Simulation summary

formula; case; theory; remark; result
Nb(111)/rhombohedral Al2O3(0001); -; r²SCAN+rVV10; this method failed a lab check: work of separation; W_sep 3.25 J m⁻²
Ag(111)/corundum-type Ga2O3(11−20) interface; -; r²SCAN+rVV10; this method failed a lab check: a work of adhesion's change between two substrates; "W_sep 0.83 J m⁻²; work of adhesion (limited to the metal's work of cohesion) 0.83 J m⁻²; equilibrium wetting angle θeq 109 degrees"
LaRh(010)/K2SiF6(111); -; r²SCAN+rVV10; this method failed a lab check: work of separation; W_sep 0.31 J m⁻²
PrMg2(100)/Zn2SnO4(001) [spinel (100)]; -; r²SCAN+rVV10; -; "minimum interfacial distance 1.99 Å; interfacial dipole 0.01 eV"
Ti3Mn on amorphous HfO2; -; r2SCAN meta-GGA; a learned potential made the glass; "work function of the separated electrode 3.569 eV; unrelaxed interfacial separation energy per unit area 3.889 J m⁻²"
MgLa on a Ge(111) substrate; -; r2SCAN meta-GGA; -; specific interfacial energy -1.97 J m⁻²
Pm-3m TbMg(100) on C2/m In2Ge2O7(110); -; r²SCAN+rVV10; -; "minimum interfacial distance 2.05 Å; interfacial dipole -1.78 eV"
bilayer with PtTe2 on top of HfS2; -; r²SCAN+rVV10 with HSE06 band edges; "unreliable, as it has next to no gap; this method failed a lab check: barrier for holes"; valence band offset of HfS2 with respect to PtTe2 -2.072 eV
PtSi(110)/Si0.5Ge0.5(111) interface with Te substituted for Ge or Si; 0.63×10¹⁴ per cm²; r2SCAN meta-GGA; "a nearly equal site gives another shift; the reference site may not be converged; an idealized interface; this method failed its lab check"; "interfacial segregation energy relative to bulk Si0.5Ge0.5 -1.84 eV; interfacial segregation energy relative to bulk PtSi -2.72 eV"
Ni3Zn/amorphous ZrO2 gate stack; -; r2SCAN meta-GGA; "a learned potential made the glass; this method failed a lab check: effective work function on HfO₂"; Φm,eff 4.298 eV
SrTiO3/KTa0.5Sb0.5O3 heterojunction, strained to SrTiO3 (001); -; a dielectric-dependent hybrid + SOC; this method failed a lab check: barrier for electrons; conduction band offset of KTa0.5Sb0.5O3 with respect to SrTiO3 1.122 eV
Si(110)/AlGaAs2(100) [zincblende (110)] interface, fit 2; -; r²SCAN+rVV10 with dielectric-dependent hybrid r²SCAN band edges; not checked against measurements; "valence band offset of Si with respect to AlGaAs2 0.20 eV; conduction band offset of Si with respect to AlGaAs2 -0.54 eV"
bilayer with Mo0.75W0.25S2 on top of MoTeSe; -; r²SCAN+rVV10 with HSE06 band edges; -; conduction band offset of Mo0.75W0.25S2 with respect to MoTeSe 0.080 eV
Na(110)/BeAl2O4(101) interface; -; r²SCAN+rVV10 with HSE06 band edges; -; ΦBn 3.54 eV
Cs2PtC2(11-20)/MgF2(101); -; r²SCAN+rVV10; -; "W_sep 0.36 J m⁻²; minimum interfacial distance 2.78 Å; interfacial dipole -1.36 eV"
Tl3Pd/amorphous Al2O3 gate stack; -; r²SCAN with HSE06 band edges; "a learned potential made the glass; doubtful"; ΦBp 4.547 eV